| Crystal | Space group | System | Method | Remark | Result |
|---|---|---|---|---|---|
| wurtzite AlN | P63mc | B on Al's site next to Ca on Al's site, charge 0, spin 1/2, about Cs symmetry, nucleus: Ca with 4 N at 2.19 to 2.26 Å, part of the defect, 3.0 Å from the atom with the most spin | HSE06 | - | ⁴³Ca quadrupolar coupling constant C_Q -1.81 MHz; asymmetry parameter of the electric-field-gradient (EFG) tensor 0.12; spin density integrated over the atom's Voronoi cell 0.001 electrons |
| GaN | - | (Ca_Ga + F_i) complex, charge -1, spin 1/2, about C1 symmetry, nucleus: Ca with 1 F at 2.19 Å and 4 N at 2.22 to 2.40 Å, part of the defect, 2.4 Å from the atom with the most spin | HSE06 | the sign means little, as η is near 1 | ⁴³Ca quadrupolar coupling constant C_Q 3.75 MHz; asymmetry parameter of the electric-field-gradient (EFG) tensor 0.96 |
| beta-Ga2O3 | - | (Be_Ga + Ca_Ga) complex, charge -1, spin 1/2, on the Ga site with 4 O at a mean 1.84 Å and the Ga site with 6 O at a mean 2.00 Å, about C1 symmetry, nucleus: Ca with 6 O at 2.15 to 2.35 Å, part of the defect, 2.33 Å from the atom with the most spin | DD-PBE0 on HSE06 geometries | - | ⁴³Ca quadrupolar coupling constant C_Q -3.98 MHz; spin density integrated over the atom's Voronoi cell -0.001 electrons |
| corundum (Al2O3) | - | (C_Al + Ca_Al) complex, charge -3, spin 1/2, about C1 symmetry, nucleus: Ca with 6 O at 2.06 to 2.40 Å and 1 C at 2.75 Å, part of the defect, 2.75 Å from the atom with the most spin | r2SCAN on HSE06 geometries | - | ⁴³Ca quadrupolar coupling constant C_Q -5.15 MHz; spin density integrated over the atom's Voronoi cell 0.002 electrons |